Simulation summary

| Crystal | Space group | System | Method | Remark | Result | expt. |
|---|---|---|---|---|---|---|
| L10 TiAl | - | lutetium-on-titanium substitution (Lu$_\text{Ti}$), site fraction 1/16 | PBEsol+DMFT | - | largest local d moment surviving at long times in the paramagnet 0.357 Bohr magnetons; largest instantaneous d-shell moment m$_{inst}$ 1.674 Bohr magnetons | - |
| ScHfIr$_{2}$ (100) | I4/mmm | 4.4 Å thick film | BEEF-vdW | - | work function Φ 4.11 eV | - |
| ZrHf$_{2}$Se$_{5}$S | Cm | - | rev-vdW-DF2 | - | incompressibility 34 GPa | - |
| CaLaCo$_{4}$As$_{4}$ (101) | P4/mmm | 3.7 Å thick film | r2SCAN | doubtful | specific surface energy 0.98 J m-2 | - |
| Sm$_{3}$InN | Pm$\bar{3}$m | tin-on-indium substitution (Sn$_\text{In}$), site fraction 1/8 | r2SCAN | - | substitution energy -1.61 eV | - |
| Mg$_{2}$Cd$_{3}$ZnSe$_{6}$ | Cm | neutral magnesium vacancy defect (Vac$_\text{Mg}$) (site 1 of 2), 36-atom supercell, elemental reference states | PBEsol | doubtful | energy of formation 4.78 eV | - |
| KSrSb | P63/mmc | (10-10) surface, 15.0 Å film | PET-OMat-S (machine-learned potential) | - | specific surface energy 0.74 J m-2 | - |
| Be$_{4}$SbAsN$_{6}$ | Cm | - | PBEsol | - | incompressibility 183 GPa | - |
| Cs$_{2}$UO$_{4}$ | Cmmm | - | SCAN+rVV10 | - | calculated largest E$_{g}$ near the Fermi energy 2.306 eV; calculated ε(lowest unoccupied) − ε(highest occupied) 2.306 eV | - |
| PbCd3Se3Te | Pmm2 | neutral Se vacancy (next to 3 Cd and 1 Pb), 32-atom cell, from the pure elements | r2SCAN+SOC | doubtful: it includes the strain energy of another functional's geometry | energy of formation 2.67 eV | - |
| chalcopyrite CuAlS$_{2}$ | - | molybdenum-on-copper substitution (Mo$_\text{Cu}$), site fraction 1/8 | HLE16 | - | calculated largest E$_{g}$ near the Fermi energy 1.789 eV; calculated ε(lowest unoccupied) − ε(highest occupied) 1.789 eV | undoped CuAlS2 (chalcopyrite, I-42d): band gap 3.49 eV (direct) |
| MoIr2Co | Cmcm | - | r2SCAN | - | cell parameter a 5.403 Å; cell length b 9.296 Å; lattice parameter c 4.276 Å | - |